First-principles data

| Crystal | Case | Method | Remark | Result |
|---|---|---|---|---|
| amorphous Si3N4 with 4.3 NH2 and 4.3 NH per 100 Å² of surface | (dimethylamino)dimethyl(octyl)silane adsorbed, A = 2.33 nm² per cell | r2SCAN+rVV10 | one patch of a glass that a learned potential made; the slab has a lower form | shortest distance from the molecule's N to the surface's H 2.21 Å; net Bader charge of the adsorbed molecule -0.02 e |
| amorphous SiO2 with 4.1 OH per 100 Å² of surface | tetrakis(dimethylamido)hafnium adsorbed on a full inhibitor layer of tris(dimethylamino)(methyl)silane (bound by SiMe(NMe2)3 + H* → SiC5H15N2* + C2H7N; 1.4 per nm²), less one molecule per cell,, A = 1.45 nm² per cell | r2SCAN+rVV10 | one patch of a glass that a learned potential made; the slab has a lower form | shortest distance from the molecule's N to the surface's H 1.48 Å; height of the precursor's Hf above the undisturbed layer's top heavy atom -0.1 Å; net Bader charge of the adsorbed molecule 0.14 e |